First-principles data

| crystal | case | functional | remark | result |
|---|---|---|---|---|
| wurtzite-structure (B4) CoO(0001) with 5.7 bridging OH per nm², standing in for the native oxide of cobalt | reaction [C2H5O]* + Hf(NMe2)4 → NMe2* + [C2H5O]Hf(NMe2)3 (Hf(NMe2)4 = tetrakis(dimethylamido)hafnium) at a full inhibitor layer of ethanol (bound by EtOH + OH* → C2H5O* + H2O; 5.7 per nm²), lateral cell area 1.40 nm², under 10 Pa of gas | transition-state theory on r²SCAN+rVV10 | not checked against measurements; an unconfirmed saddle; other bonds change too; with estimated vibrations | log10 of the back-reaction rate constant in s⁻¹ at 250 °C -1.8 |
| clean W(110) | reaction CoCp2 → C10H9Co* + H* (by C-H scission; CoCp2 = bis(cyclopentadienyl)cobalt), lateral cell area 1.13 nm², under 10 Pa of gas | transition-state theory on optB88-vdW//r²SCAN+rVV10 | r2SCAN+rVV10 missed its lab check on sticking probabilities | log10 of the back-reaction rate constant in s⁻¹ at 250 °C 2.2 |
| amorphous MoO3 with 4.1 OH per nm² (a model of molybdenum's native oxide) | reaction MoCl5 → MoCl4* + Cl* at a full inhibitor layer of acetic acid (bound by AcOH + OH* → C2H3O2* + H2O; 4.1 per nm²), 1.46 nm² cell, gas at 10 Pa | transition-state theory on optB88-vdW//r²SCAN+rVV10 | not checked against measurements; a product has no bond to the surface, and might desorb; a structure isn't fully relaxed; from a constrained structure, not a true saddle; may be too low, as electrons probably enter the slab's coarsely sampled conduction band; one patch of a glass that a learned potential made; the reference layer relaxed to a lower form; the top may be a constrained point on the way into the layer; with estimated vibrations | log10 of the back-reaction rate constant in s⁻¹ at 400 °C 6.2 |
| clean Cu(100) | reaction MoCl5 → MoCl5* (between the inhibitors) at a full inhibitor layer of butanethiol (bound by BuSH → C4H9S* + ½ H2; 5.9 per nm²), less one molecule per cell,, lateral cell area 1.01 nm², under 10 Pa of gas | transition-state theory on rev-vdW-DF2//r²SCAN+rVV10 | not checked against measurements; from a constrained structure, not a true saddle; the inhibitors move aside, over an unknown barrier; the reference layer relaxed to a lower form; the top may be a constrained point on the way into the layer; with estimated vibrations | log10 of the back-reaction rate constant in s⁻¹ at 400 °C 6.4 |